{"compound": "PdCoO2(0001) (R-3m) deposited on AlTi4N3(0001) (P6_3/mmc)", "method": "r2SCAN+rVV10", "work of interfacial separation [J m⁻²]": 6.43, "minimum interfacial distance [Å]": 2.34, "contact potential [eV]": -0.483}
{"compound": "Hf(10-11) (P6_3/mmc) deposited on ZrRu(110) (Pm-3m)", "method": "r2SCAN+rVV10", "work of interfacial separation [J m⁻²]": 3.93, "minimum interfacial distance [Å]": 2.57, "contact potential [eV]": -0.263}
{"compound": "F-43m SiGe(110) on Fm-3m RbCl(100), fit 4", "method": "r2SCAN+rVV10", "work of interfacial separation [J m⁻²]": 0.193, "minimum interfacial distance [Å]": 3.37, "interfacial dipole [eV]": 0.521}
{"compound": "BaSiO3(001) (P2_12_12_1) deposited on NaInS2(10-11) (R-3m)", "method": "r2SCAN+rVV10", "work of interfacial separation [J m⁻²]": 0.518, "minimum interfacial distance [Å]": 2.12, "interfacial dipole [eV]": -0.251}
{"compound": "KErS2(10-14) (R-3m) deposited on SrTiO3(110) (Pm-3m)", "method": "r2SCAN+rVV10", "work of interfacial separation [J m⁻²]": 0.781, "minimum interfacial distance [Å]": 2.21, "interfacial dipole [eV]": 0.0349}
{"compound": "SiS2(110) (Ibam) deposited on Ge(110) (Fd-3m), coincidence cell 3", "method": "r2SCAN+rVV10", "work of interfacial separation [J m⁻²]": 0.294, "minimum interfacial distance [Å]": 3.41, "interfacial dipole [eV]": -0.276}
{"compound": "Ni(001) on SrO-ended SrTiO3(001) (cubic perovskite structure)", "method": "r2SCAN+rVV10", "remark": "this method failed a lab check: a work of adhesion's change between two substrates", "work of separation (WoS) [J m⁻²]": 1.13, "Wad (capped at 2γ_metal) [J m⁻²]": 1.13, "contact angle [deg]": 128}
{"compound": "Ru(0001) (P6_3/mmc) deposited on GdGaO3(110) (Pnma)", "method": "r2SCAN+rVV10", "remark": "this method failed a lab check: work of separation", "work of interfacial separation [J m⁻²]": 1.54}
{"compound": "Cd(0001)–rock salt-structured LiCl(110) interface", "method": "r2SCAN+rVV10", "remark": "this method failed a lab check: a work of adhesion's change between two substrates", "work of separation (WoS) [J m⁻²]": 0.310, "Wad (capped at 2γ_metal) [J m⁻²]": 0.309, "contact angle [deg]": 109}
{"compound": "GaSb(110) (F-43m) deposited on BN(0001) (P6_3/mmc)", "method": "r2SCAN+rVV10", "work of interfacial separation [J m⁻²]": 0.219, "minimum interfacial distance [Å]": 3.59, "interfacial dipole [eV]": 0.206}
{"compound": "CdF2(110) (Fm-3m) deposited on Ba2TiO4(10-1) (P2_1/c)", "method": "r2SCAN+rVV10", "work of interfacial separation [J m⁻²]": 1.25, "minimum interfacial distance [Å]": 2.08, "interfacial dipole [eV]": -0.393}
{"compound": "Ti5Si4(101) (P4_12_12) deposited on Ba2ZrS4(001) (I4/mmm), coincidence cell 2", "method": "r2SCAN+rVV10", "remark": "this method failed a lab check: work of separation", "work of interfacial separation [J m⁻²]": 1.29}
{"compound": "TaC(100) (Fm-3m) deposited on Ga2AsP(100) (P-4m2) [zincblende (110)], coincidence cell 3", "method": "r2SCAN+rVV10", "remark": "this method failed a lab check: work of separation", "work of interfacial separation [J m⁻²]": 0.910}
{"compound": "P63/mmc TlInS2(10-10) on I4/mmm BaO2(001)", "method": "r2SCAN+rVV10", "work of interfacial separation [J m⁻²]": 0.339, "minimum interfacial distance [Å]": 2.51, "interfacial dipole [eV]": 0.00577}
{"compound": "Tl(10-11) (P6_3/mmc) deposited on SrAs(10-10) (P-62m)", "method": "r2SCAN+rVV10", "remark": "this method failed a lab check: work of separation", "work of interfacial separation [J m⁻²]": 0.939}
{"compound": "InGaSb2(100) (P-4m2) [zincblende (110)] deposited on SnO2(110) (P4_2/mnm)", "method": "r2SCAN+rVV10", "work of interfacial separation [J m⁻²]": 0.952, "minimum interfacial distance [Å]": 1.93, "interfacial dipole [eV]": -1.44}
{"compound": "Im-3m Fe(110) on Pm-3n V3Ge(110)", "method": "r2SCAN+rVV10", "work of interfacial separation [J m⁻²]": 5.23, "minimum interfacial distance [Å]": 2.25, "contact potential [eV]": 1.34}
{"compound": "Ge2Sb2Te5(0001) (P-3m1) deposited on InN(0001)A (P6_3mc)", "method": "r2SCAN+rVV10", "work of interfacial separation [J m⁻²]": 1.00, "minimum interfacial distance [Å]": 2.03, "interfacial dipole [eV]": 0.145}
{"compound": "TaN(10-10) (P-6m2) deposited on CaZrO3(010) (Pnma)", "method": "r2SCAN+rVV10", "remark": "this method failed a lab check: work of separation", "work of interfacial separation [J m⁻²]": 1.74}
{"compound": "Fm-3m Pd(100) on I4/mcm Mo2B(001)", "method": "r2SCAN+rVV10", "work of interfacial separation [J m⁻²]": 5.52, "minimum interfacial distance [Å]": 2.60, "contact potential [eV]": 0.199}
{"compound": "Cmcm TiSi2(010) on Fm-3m Au(110), fit 4", "method": "r2SCAN+rVV10", "work of interfacial separation [J m⁻²]": 2.86, "minimum interfacial distance [Å]": 2.39, "contact potential [eV]": -0.791}
{"compound": "Nb(110) (Im-3m) deposited on Ga2AsP(100) (P-4m2) [zincblende (110)]", "method": "r2SCAN+rVV10", "remark": "this method failed a lab check: work of separation", "work of interfacial separation [J m⁻²]": 2.72}
{"compound": "Si2N2O(010) (Cmc2_1) deposited on ScAlO3(110) (Pnma)", "method": "r2SCAN+rVV10", "work of interfacial separation [J m⁻²]": 2.80, "minimum interfacial distance [Å]": 1.60, "interfacial dipole [eV]": 1.03}
{"compound": "Sn(101) (I4_1/amd) deposited on PtSi(011) (Pnma), coincidence cell 2", "method": "r2SCAN+rVV10", "work of interfacial separation [J m⁻²]": 1.72, "minimum interfacial distance [Å]": 2.74, "contact potential [eV]": -0.566}
{"compound": "Fd-3m LaRu2(111) on P-1 Mg2V2O7(001)", "method": "r2SCAN+rVV10", "remark": "this method failed a lab check: work of separation", "work of interfacial separation [J m⁻²]": 1.46}
{"compound": "Nb(110)–Zr-terminated 211 MAX-structured Zr2SnC(0001) interface", "method": "r2SCAN+rVV10", "work of separation (WoS) [J m⁻²]": 3.84, "Wad (capped at 2γ_metal) [J m⁻²]": 3.84, "contact angle [deg]": 56.7, "interface distance d_int [Å]": 2.64}
{"compound": "SrWO4(001) (I4_1/a) deposited on In2S3(001) (I4_1/amd)", "method": "r2SCAN+rVV10", "work of interfacial separation [J m⁻²]": 0.701, "minimum interfacial distance [Å]": 2.27, "interfacial dipole [eV]": -0.710}
{"compound": "MgAl2O4(110) (Fd-3m) deposited on Ba2MgWO6(110) (Fm-3m)", "method": "r2SCAN+rVV10", "work of interfacial separation [J m⁻²]": 1.42, "minimum interfacial distance [Å]": 1.97, "interfacial dipole [eV]": 1.16}
{"compound": "LaOS(201) (Cmce) deposited on LiO(10-12) (P6_3/mmc), coincidence cell 2", "method": "r2SCAN+rVV10", "work of interfacial separation [J m⁻²]": 1.28, "minimum interfacial distance [Å]": 1.90, "interfacial dipole [eV]": -0.381}
{"compound": "Fm-3m CoSi2(111) on Im-3m Mo(111)", "method": "r2SCAN+rVV10", "work of interfacial separation [J m⁻²]": 3.94, "minimum interfacial distance [Å]": 2.32, "contact potential [eV]": 1.15}
{"compound": "ZrS2(0001) (P-3m1) deposited on HfSiO4(101) (I4_1/amd)", "method": "r2SCAN+rVV10", "work of interfacial separation [J m⁻²]": 0.514, "minimum interfacial distance [Å]": 2.75, "interfacial dipole [eV]": -0.458}
{"compound": "Cu(111) (Fm-3m) deposited on SnS(100) (Pnma)", "method": "r2SCAN+rVV10", "remark": "this method failed a lab check: work of separation", "work of interfacial separation [J m⁻²]": 1.10}